DFT results

| Compound | Space group | System | Theory | Remark | Result |
|---|---|---|---|---|---|
| WTa₂ | - | thin (110)-oriented layer, thickness ≈ 9 Å, indexed as {611} in the underlying cubic cell, Mn substituted for the outermost W | r²SCAN | - | density of states N(E) averaged over approximately EF ± 0.2 eV 0.818 states/eV per atom; spin polarisation in the vicinity of the Fermi level 1.93 %; maximum atom-resolved spin moment 3.968 Bohr magnetons |
| Cu₈GdYb₃ | P-4m2 | - | MACE-MPA-0 (machine-learned potential) | - | Debye temperature from elastic wave velocities 215.6 K |
| Rh₆LaSi₃Sb | P-6m2 | Al at the Si position (Al_Si), substitution level 1/9 | r2SCAN-L | - | density of states N(E) averaged over approximately EF ± 0.4 eV 0.416 states/eV per atom |
| Rb3RhF6 | P-1 | neutral Rb interstitial, 30-atom cell, from the pure elements | r²SCAN | - | defect formation enthalpy ΔHf -0.53 eV |
| Ga₂V₂Nb | - | thin (001)-oriented layer, thickness ≈ 10 Å, indexed as {110} in the underlying tetragonal cell | r²SCAN | doubtful | work function Φ 3.46 eV |
| BaSi₄O₉ | P-6c2 | - | r²SCAN | - | unit-cell edge length a 6.511 Å; unit-cell edge length c 9.376 Å |
| Ag₄Y₄SeS₃Te₄ | Cm | - | r²SCAN | - | conduction-band effective mass 0.61 mₑ |
| Mg3CdZn4S8 | P3m1 | neutral Mg vacancy (site 2 of 3), 64-atom cell | HSE | - | computed maximum gap around the Fermi energy 2.348 eV; computed ε(lowest unoccupied) − ε(highest occupied) 0.056 eV; total spin magnetic moment of the cell 1.978 Bohr magnetons; maximum atom-resolved spin moment 0.409 Bohr magnetons |